Calculated properties

Compound; Space group; System; Method; Result
ordered In0.25Al0.5Ga0.25P0.5Sb0.5; P1, no. 1; -; PET-OMAD-S (machine-learned potential); average volume per atom 25.4 A^3/atom
AgAl7; P4/mmm, no. 123; neutral V(Al) defect (site 4 of 4), 32-atom cell; HSE06; density of electronic states g(E) within roughly 0.4 eV on either side of the Fermi level 0.331 states/eV per atom
NiBi3; Pnma, no. 62; -; PBEsol; density of electronic states g(E) within roughly 0.4 eV on either side of the Fermi level 0.519 states/eV per atom
Ca5Ge3O; Fmmm; In substituting for Ge (site 3 of 3), 1 in 12; PBEsol; ΔE_sub 0.60 eV
YbPd2Pt; P4/mmm; -; HSE06; theoretical bandgap 0.00 eV
RbAgH2Br4 (010); I222, no. 23; 12.1 Å film; HSE06; E_vac − E_CBM 2.43 eV
Y4Ga3Al; Pmm2; neutral Al-on-Y antisite (next to 2 Al and 5 Ga), 32-atom cell; LDA; density of electronic states g(E) within roughly 0.4 eV on either side of the Fermi level 0.807 states/eV per atom
ScSbSe2Te; Cm; -; rVV10; directionally averaged hole effective mass (harmonic mean) 0.374 m_e